[r2SCAN] double perovskite TaNdSr2O6: single-crystal elastic constant C44 = 70.4 GPa, single-crystal elastic constant C55 = 60.0 GPa, single-crystal elastic constant C66 = 82.1 GPa, single-crystal elastic constant C15 = -2.1 GPa, single-crystal elastic constant C25 = 12.2 GPa, single-crystal elastic constant C35 = -13.6 GPa
[r2SCAN] TaAgS2 (P6_3/mmc): ħω_p = 1.59 eV, root-mean-square Fermi velocity = 3.67 ×10⁵ m/s, λ × ρ_0 = 73.6 ×10⁻¹⁶ Ω m², lowest Drude plasma frequency = 1.44 eV, maximum Drude plasma frequency = 1.66 eV, ρ_0λ along the best axis = 63.6 ×10⁻¹⁶ Ω m²
[r2SCAN+rVV10] InSbBr6 (C2): ΔE_hull = 15 meV per atom, cohesive energy (E_coh) = 2.61 eV atom⁻¹, mass per unit volume = 4.60 g/cm^3, formation energy with SOC = -0.812 eV atom⁻¹
[r2SCAN] Sc5KS8 (C2/m): electron band mass = 1.40 mₑ
[r2SCAN+U] UTl3I7 (P1): I 5p electron count per atom (filled states) = 5.2, VBM-referenced center of mass of the occupied I 5p partial DOS = -1.35 eV
[HSE06] Eu6PoO12 (R-3): computed band gap = 2.25 eV
[r2SCAN] Pt4FeCa2Ge3 (P-4m2): mean Bader basin volume V_Bader of Ca = 13.3 Å^3, mean Bader basin volume V_Bader of Fe = 12.6 Å^3, mean Bader basin volume V_Bader of Pt = 24.0 Å^3, mean Bader basin volume V_Bader of Ge = 16.1 Å^3
[r2SCAN] AgZr2Sc2 (I4/mmm): ħω_p = 3.58 eV, root-mean-square Fermi velocity = 2.76 ×10⁵ m/s, λ × ρ_0 = 12.0 ×10⁻¹⁶ Ω m², lowest Drude plasma frequency = 3.00 eV, maximum Drude plasma frequency = 3.83 eV, ρ_0λ along the best axis = 10.6 ×10⁻¹⁶ Ω m²
[r2SCAN] AlGa4RhY (P4/mmm): wavelength of the reflectance dip = 440 nm, reflectance at the dip = 49 %
[HSE06] Ga6B5O15F3 (P6_3/m): computed band gap = 6.62 eV
[r2SCAN+U] VZrO4 (P2_1/c): V–O nearest-neighbor distance = 1.90 angstrom, Zr–O nearest-neighbor distance = 2.05 angstrom
[r2SCAN] CuNiHf (Cmcm): intensity reflection coefficient at 450 nm = 54 %, intensity reflection coefficient at 550 nm = 52 %, intensity reflection coefficient at 633 nm = 51 %, intensity reflection coefficient at 650 nm = 52 %
[r2SCAN] GaNi2FeN (P4/mmm): magnetic moment at the Fe site = 2.18 μ_B, magnetic moment at the Ga site = -0.06 μ_B, magnetic moment at the N site = 0.04 μ_B
[HSE06] Bi4Cu3Sc3 (I-43d): computed E_g (direct) = 0.70 eV, computed E_g^SOC = 0.35 eV, computed spin-orbit-corrected direct band-gap energy = 0.46 eV
[r2SCAN] SnZnCo (Pnma): computed band gap = 0.00 eV
[r2SCAN] Ga5Mn (I4/mcm): maximum integrated spin magnetization within an atomic sphere = 2.92 μ_B
[r2SCAN] potassium trivanadate (KV3O8) (P2_1/m): b-axis hole effective mass = 5.0 mₑ, hole mass 2° off the a-axis = 6.4 mₑ, effective hole mass along a direction tilted 2° from the normal to the a–b plane = 26 mₑ
[r2SCAN] PaCsB2O6 (Pmn2_1): electric field gradient (EFG) V_zz at boron nuclei = 3.06 ×10²¹ V/m², boron electric field gradient (EFG) asymmetry parameter = 0.22, magnitude of e²qQ/h at the B site = 3.00 MHz, maximum boron nuclear quadrupole resonance (NQR) frequency = 1.51 MHz
[r2SCAN] MgPtSbO6 (P-31c): average volume per atom = 11.3 A^3/atom
[r2SCAN] Al12Ga6Ag (R-3): colour parameter L* = 95, a* = 0.00, b* value = 0.00, C*_ab = 0.00
[r2SCAN shifted to the HSE06 gap + spin-orbit coupling] BiSrF5 (Pbcm): refractive index n along [100] at λ = 589 nm = 1.65, RI at 589 nm (along b) = 1.64, refractive index n_c at 589 nm = 1.69
[r2SCAN] NbSnSe2 (R-3m): Nb–Se nearest-neighbor distance = 2.60 angstrom, Sn–Se nearest-neighbor distance = 2.97 angstrom
[r2SCAN+rVV10] NpInSr2S6 (P2_1/c): electric field gradient (EFG) V_zz at strontium nuclei = -3.11 ×10²¹ V/m², strontium electric field gradient (EFG) asymmetry parameter = 0.36, magnitude of e²qQ/h at the Sr site = 23.0 MHz, maximum strontium nuclear quadrupole resonance (NQR) frequency = 3.79 MHz, electric field gradient (EFG) V_zz at indium nuclei = 3.10 ×10²¹ V/m², indium electric field gradient (EFG) asymmetry parameter = 0.07
[r2SCAN+rVV10] RbBa2PuBr8 (Pmmm): m_h* along a = 3.2 mₑ